DFT results

LuNbO4 (P4/nbm) was studied in AK13, where its electron effective mass equals 3.72 m_0.